* hcp Rh (space group P63/mmc), (10-11) surface, 6.2 Å film: RPBE calculated band-gap energy 0.0 eV; vs measured: bulk Rh (phase not stated): band gap 0 eV (a metal, no gap)
* CoFe₂Ni (space group Pmmm, No. 47), (110)-oriented surface, 8.1 Å film: DFT-PBEsol nearest-neighbor distance averaged over all atoms 2.435 Å, slab thickness between the outermost nuclei 6.051 Å, closest atom–atom distance 2.424 Å
* CuRuTiW (space group P4mm, No. 99): DFT-PBEsol formation energy per atom 0.0 eV/atom
* BiFe₂LaO₆ (space group R3, No. 146): DFT-PBEsol formation energy per atom -1.9 eV/atom
* ordered GeSe₀.₇₅Te₀.₂₅, freestanding sheet: DFT (LDA) (remark: doubtful) CBM depth below vacuum 3.7 eV
* zinc-blende ZnSe (space group F-43m): DFT-PBE lattice constant a 5.736 Å, D_calc 5.081 g/cm^3, nearest-neighbor distance averaged over all atoms 2.484 Å, mean separation ⟨d⟩ between selenium and its 4 closest neighbors 2.484 Å; vs measured: a = 5.67 Å (cubic), density 5.26 g/cm³ (theoretical density)
* AsGaInSb (space group R3m, No. 160), Pb_In, 1 in 7: DFT-PBEsol (remark: doubtful) substitution energy E_sub 0.9 eV
* CdI2-type HfS₂, Sc_Hf, under +3% of biaxial strain in the (0001) plane, 1 in 9: PBE+D3(BJ) lattice constant a 3.706 Å, c 5.606 Å, mean dopant–neighbour distance over the 6 closest atoms 2.590 Å, lattice volume change on a per-atom basis -2.147 %
* ordered Na₂S₀.₅Se₀.₅ (space group P4/mmm, No. 123), (101)-oriented surface, 3.8 Å film: DFT (r2SCAN) nearest-neighbor distance averaged over all atoms 2.814 Å, slab thickness between the outermost nuclei 1.801 Å, closest atom–atom distance 2.788 Å
* AgAu₅ (space group C2/m, No. 12): DFT-PBE calculated band-gap energy 0.0 eV
* As₃Hg₂I (space group C2/c, No. 15): DFT-PBEsol min. optical phonon freq. at Γ (imag. as negative) 23.86 cm⁻¹
* Ba₂NbO₆Ti (space group P4/mmm, No. 123), Y_Ba, 1 in 6: DFT-PBE lattice constant a 4.073 Å, c 8.152 Å, mean dopant–neighbour distance over the 12 closest atoms 2.818 Å, lattice volume change on a per-atom basis -0.778 %
* Hf₃S₅Se₃Sn (space group Cm, No. 8): DFT-PBE (remark: doubtful: it includes the strain energy of another functional's geometry) ΔH_mix relative to Sn₄Se₃S₅ (Cm) and Hf₄Se₃S₅ (Cm) 53.32 meV/atom
* Cd₂MgO₆Zn₃ (space group P31m, No. 157): WC hole conductivity effective mass (directional harmonic mean) 0.364 m_e
* H₆PrY (space group P4/mmm, No. 123): DFT (r2SCAN) largest local spin magnetic moment μ_spin 1.952 μB
* MgZnO2, (010) film, about 11 Å thick ({10-10} on the underlying hexagonal axes): DFT-PBEsol lattice constant a 3.273 Å, b lattice parameter 5.161 Å, nearest-neighbor distance averaged over all atoms 1.931 Å, vertical distance between the top and bottom atoms 9.340 Å